amorphous In-Ga-Zn oxide (In:Ga:Zn = 2:1:2), O atom (bonded to 1 In, 1 Ga and 2 Zn; 3.54 Å from the defect) at interstitial H (charge -1; as H on metal; nearest metals Zn at 1.8 Å, In at 1.9 Å, Zn at 2.4 Å, In at 3.3 Å and Zn at 3.4 Å) by HSE06 on r2SCAN geometries (remark: such values missed their lab check; a learned potential made the glass; usually not the lowest form at this charge) => ¹⁷O quadrupole coupling constant (C_Q) -2.11 MHz